Ti-substituted Pca2₁ HfO₂, 9.38% of cation sites, stress-free, one quasi-random Hf29Ti3O64 cell, single domain, axis 1 the long one and 3 along the polarization as counted from fluorite by r2SCAN+rVV10 (remark: not checked against measurements) → piezoelectric coefficient d33 -3.1 pm/V, piezoelectric coefficient d31 -8.9 pm/V, piezoelectric coefficient d32 -2.3 pm/V, piezoelectric coefficient d15 -6.3 pm/V, piezoelectric coefficient d24 5.9 pm/V, piezoelectric strain coefficient d33,f of a laterally clamped film, along c -5.49 pm/V
polar orthorhombic (Pca2_1) ZrO₂, La on 6.25% of cation sites, Al on 6.25% of cation sites, compensating O vacancies on 3.12% of O sites, stress-free, one quasi-random Zr28La2Al2O62 cell, single domain, axis 1 the long one and 3 along the polarization as counted from fluorite by r2SCAN (remark: not checked against measurements; the polar phase is strongly distorted) → piezoelectric coefficient d33 -2.0 pm/V, piezoelectric coefficient d31 5.8 pm/V, piezoelectric coefficient d32 -9.5 pm/V, piezoelectric coefficient d15 0.9 pm/V, piezoelectric coefficient d24 20.7 pm/V, piezoelectric strain coefficient d33,f of a laterally clamped film, along c -3.52 pm/V
La/Cl co-substituted polar orthorhombic ZrO₂, La at 3.12% of the cation sublattice and Cl at 1.56% of the anion sublattice, stress-free, one quasi-random Zr31LaO63Cl cell, single domain, axis 1 the long one and 3 along the polarization as counted from fluorite by PBEsol (remark: not checked against measurements) → piezoelectric coefficient d33 -2.6 pm/V, piezoelectric coefficient d31 -3.0 pm/V, piezoelectric coefficient d32 -3.1 pm/V, piezoelectric coefficient d15 -3.6 pm/V, piezoelectric coefficient d24 9.1 pm/V, piezoelectric strain coefficient d33,f of a laterally clamped film, along c -4.55 pm/V
Pca2₁ Hf₀.₅Zr₀.₅O₂ with 3.12% Ca on cation sites, compensated by vacancies on 1.56% of O sites, stress-free, one quasi-random Zr16Hf15CaO63 cell, single domain, axis 1 the long one and 3 along the polarization as counted from fluorite by LDA (remark: not checked against measurements) → piezoelectric coefficient d33 -2.8 pm/V, piezoelectric coefficient d31 -0.1 pm/V, piezoelectric coefficient d32 -2.9 pm/V, piezoelectric coefficient d15 -1.3 pm/V, piezoelectric coefficient d24 8.3 pm/V, piezoelectric strain coefficient d33,f of a laterally clamped film, along c -3.85 pm/V
hexagonal wurtzite AlN with compensating cation and N vacancies at sublattice site fractions of 4.17% and 4.17% respectively, stress-free, Al46N46 cell, single domain by PBEsol → piezoelectric coefficient d33 7.6 pm/V, piezoelectric coefficient d31 -2.9 pm/V, piezoelectric coefficient d15 -2.8 pm/V, piezoelectric strain coefficient d33,f of a laterally clamped film, along c 5.61 pm/V
Ge-doped, O-deficient polar orthorhombic Pca2_1 ZrO₂ with Ge on 6.25% of cation sites and uncompensated vacancies on 3.12% of O sites, stress-free, one quasi-random Zr30Ge2O62 cell, single domain, axis 1 the long one and 3 along the polarization as counted from fluorite by HSE06 (remark: not checked against measurements; functionals disagree widely) → piezoelectric coefficient d33 -1.8 pm/V, piezoelectric strain coefficient d33,f of a laterally clamped film, along c -3.93 pm/V
(Be, Ge)-codoped w-AlN with Be on 4.17% and Ge on 4.17% of cation sites, stress-free, one quasi-random Al44Be2Ge2N48 cell, single domain by r2SCAN (remark: the same calculation in r2SCAN+rVV10 missed its lab check) → piezoelectric coefficient d33 4.6 pm/V, piezoelectric coefficient d31 -1.9 pm/V, piezoelectric coefficient d15 -2.2 pm/V, piezoelectric strain coefficient d33,f of a laterally clamped film, along c 3.63 pm/V
Ti-substituted Pca2₁ ZrO₂, 18.8% of cation sites, stress-free, one quasi-random Zr26Ti6O64 cell, single domain, axis 1 the long one and 3 along the polarization as counted from fluorite by r2SCAN (remark: not checked against measurements; uncertain, as one strain is very soft; functionals disagree widely) → piezoelectric coefficient d33 -4.1 pm/V